| formula | symmetry | system | theory | result |
|---|---|---|---|---|
| AuCdI3 | C2/m | - | rVV10 | enthalpy of formation -0.61 eV per atom |
| InTaO4 | Cmmm | +1% uniaxial strain along [100] | DFT-PBEsol | theoretical band-gap energy 2.38 eV |